First-principles data

Formula & Space group & Case & Theory & Calculated smallest direct gap [eV] \\
\hline
ScGaN2 & Cm & (010) surface, 8.4 Å film & DFT-HSE06 & 2.692 \\